compound, space group, system, functional, remark, result
KAgO, #139, O self-interstitial, r²SCAN with HSE06 band edges, -, unpaired electrons (charge +1) 1; unpaired electrons (charge -1) 1
PtSiSb, #61, Sn at the Sb position, HSE06, -, transition level above valence band (0/-1) 0.00 eV; transition level below conduction band (0/-1) 0.38 eV
Mo, -, "(100) slab, Mo termination above Mo", r2SCAN, -, tensile surface stress averaged over directions 2.4 N/m
antiperovskite Mn₄N, -, dilute Sc at the Mn position, r2SCAN, with a chemical potential of -0.04 eV for the replaced atom, heat of solution from its element -0.81 eV
Ruddlesden-Popper Ba₄Zr₃S₁₀, #139, "(001) slab, S termination above Ba", r²SCAN+rVV10, -, surface energy 0.46 J/m2
CuMnCrO₄, #74, "(011) slab, a half-occupied layer of Mn termination above Cu", r2SCAN, -, moment within spheres of topmost atoms (Mn) 3.77 μB
MoSe₁.₇₇₁S₀.₂₂₉, #160, disordered solid solution, r²SCAN+rVV10, -, formation energy -0.78 eV/atom
Zr₂Co, #140, "(110) slab, Zr termination above 2 Co", r2SCAN, -, work function 3.33 eV